DFT results

When CaCu5-type Cu5Sr is calculated with r2SCAN meta-GGA, the electronic DOS in a window of about ±0.4 eV centered on the Fermi energy is 0.401 states/eV per atom.
We ran DFT (PBE) on the (110) surface of zinc-blende GaN (F-43m) (9.6 Å film) and found that its VBM depth below vacuum is 5.8 eV. In the lab, GaN (P63mc) shows an ionisation energy of 7.5 eV (p-type; sum of electron affinity and band gap).
We ran r2SCAN meta-GGA on In2Ni3Sb2 (No. 8) (remark: doubtful: it includes the strain energy of another functional's geometry) and found that its formation energy from the elements is -0.2 eV per atom.
When V_Se^0 in CdPbSSe (No. 160) (relative to the pure elements, supercell of 28 atoms) is calculated with DFT (PBE), the formation energy E_f is 1.9 eV.